First-principles data

PBEsol run on Ga4Zn5Li [R-3m] (remark: doubtful: it relaxed to a cell whose proportions differ from the given one's by over 8%; without LO-TO splitting) finished: highest zone-center phonon frequency = 365 cm-1
PET-OMat-S+D3(BJ) (machine-learned potential) run on C5H5NSe3 [P-1], cell parameters taken from C5H5NTe3 (remark: without LO-TO splitting) finished: highest zone-center phonon frequency = 3080 cm-1
EAM (force field) run on NiPd2Fe [P2/m] (remark: without LO-TO splitting) finished: highest zone-center phonon frequency = 255 cm-1
PBEsol run on Ga2Y3Mg [P4/mmm] (remark: without LO-TO splitting) finished: highest zone-center phonon frequency = 229 cm-1
r²SCAN run on cubic Laves phase Ni2Sc, P = 2.5 GPa (remark: without LO-TO splitting) finished: highest zone-center phonon frequency = 340 cm-1
SevenNet-l3i5 (machine-learned potential) run on WUN4 [P4/mmm], biaxial ε_∥ = +1%, (001) plane (remark: without LO-TO splitting) finished: highest zone-center phonon frequency = 646 cm-1
PBEsol run on WZr8 [I4/mmm] (remark: without LO-TO splitting) finished: highest zone-center phonon frequency = 187 cm-1
SevenNet-0 (machine-learned potential) run on Ni7Nb [Fm-3m] (remark: without LO-TO splitting) finished: highest zone-center phonon frequency = 279 cm-1
MACE-MPA-0 (machine-learned potential) run on Fe2Pt7 [P-31m] (remark: without LO-TO splitting) finished: highest zone-center phonon frequency = 220 cm-1
r²SCAN run on In3Sb2As [I-4m2] (remark: without LO-TO splitting) finished: highest zone-center phonon frequency = 196 cm-1
GFN1-xTB (tight binding) run on ordered Sn0.5Si6.5C [P-42m] (remark: without LO-TO splitting) finished: highest zone-center phonon frequency = 504 cm-1
LDA run on ordered Cs0.5K2.5Sb [P3m1] (remark: without LO-TO splitting) finished: highest zone-center phonon frequency = 143 cm-1
PBEsol run on Zr3C2 [P4/mbm] (remark: without LO-TO splitting) finished: highest zone-center phonon frequency = 574 cm-1
HSE06 run on Ba2GaNbO6 [P4/mmm], -0.8% uniaxial strain along [100] (remark: without LO-TO splitting) finished: highest zone-center phonon frequency = 703 cm-1
PET-OMAD-S (machine-learned potential) run on PdAuSc [P4/mmm] (remark: without LO-TO splitting) finished: highest zone-center phonon frequency = 235 cm-1
rVV10 run on C2H4P4 [Cc], P = 3 GPa (remark: without LO-TO splitting) finished: highest zone-center phonon frequency = 3017 cm-1
GAM run on ordered Ba0.5Sr0.5Cl2 [P4/mmm] (remark: without LO-TO splitting) finished: highest zone-center phonon frequency = 194 cm-1
PET-MAD-S 1.6 (machine-learned potential) run on La12In3Al [P4/mmm] (remark: without LO-TO splitting) finished: highest zone-center phonon frequency = 194 cm-1
SevenNet-0 (machine-learned potential) run on TlInCl6 [R-3] (remark: without LO-TO splitting) finished: highest zone-center phonon frequency = 287 cm-1
PBEsol run on tetragonal rutile SnO2 (remark: without LO-TO splitting) finished: highest zone-center phonon frequency = 733 cm-1; vs lab value: highest zone-centre phonon 776 cm⁻¹ (rutile, B2g Raman)
GFN1-xTB (tight binding) run on WNb3Se8 [P-6m2] (remark: without LO-TO splitting) finished: highest zone-center phonon frequency = 296 cm-1
SevenNet-l3i5 (machine-learned potential) run on Ni3Co6NbTi2 [R3m] (remark: without LO-TO splitting) finished: highest zone-center phonon frequency = 270 cm-1
PBEsol run on Hf6ScGaN [P3m1] (remark: without LO-TO splitting) finished: highest zone-center phonon frequency = 493 cm-1
PET-MAD-S 1.6+D3(BJ) (machine-learned potential) run on AsCl3 [R-3] (remark: without LO-TO splitting) finished: highest zone-center phonon frequency = 392 cm-1